[one-shot HSE06 on r2SCAN+rVV10 orbitals and geometries] a free-standing (101) film of 8 cation layers cut from polar orthorhombic (Pca21) ZrO2, polar axis c, with 3 NH3 taken up on each face per 37 Å² cell (remark: not checked against measurements; it may have no barrier to the lower form; sensitive to the arrangement of H; only metastable; the k-mesh can miss a band edge): EA (bulk band edge, positive polar face) = -0.67 eV, EA (bulk band edge, negative polar face) = 1.20 eV
[HSE06 on r2SCAN+rVV10 geometries] slab model of the orthorhombic Pca21 Hf₀.₅Zr₀.₅O₂ (010) surface (free-standing, 6 cation layers), c is the polar axis, cation planes alternate between Hf and Zr, top and bottom surfaces each carry 2 excess O as peroxide per cell (27 Å²) (remark: not checked against measurements; the k-mesh can miss a band edge): mean electron affinity χ of the two faces, referenced to the bulk conduction band minimum = 4.62 eV